Calculated properties

gas-phase formation of InHCl$_2$ and SiCl(CH$_3$)$_3$ from InCl$_3$ and SiH(CH$_3$)$_3$ via ligand exchange
functional: transition-state theory with Eckart tunneling on CCSD(T)//ωB97X-D3(BJ)
remark: not checked against measurements; its basis overbinds saddles with such heavy atoms, so the barrier is probably too low
base-10 logarithm of the limiting high-pressure rate constant k$_∞$ in cm³ molecule⁻¹ s⁻¹ at 100 °C: -21.8
base-10 logarithm of the limiting high-pressure rate constant k$_∞$ in cm³ molecule⁻¹ s⁻¹ at 200 °C: -20.3
base-10 logarithm of the limiting high-pressure rate constant k$_∞$ in cm³ molecule⁻¹ s⁻¹ at 300 °C: -19.3
base-10 logarithm of the limiting high-pressure rate constant k$_∞$ in cm³ molecule⁻¹ s⁻¹ at 400 °C: -18.5

the gas-phase oxidative addition Mo(CH2CHCHCH2)2 + CH3CH2I → Mo(CH2CHCHCH2)2(C2H5)I
functional: PBE0-D3(BJ)//ωB97X-D3(BJ)
remark: the same calculation in ωB97M-V missed its lab check on transition metals' reaction enthalpies; the path may end in a higher isomer of the product
H(products) − H(reactants) at 298 K: -156.1 kJ/mol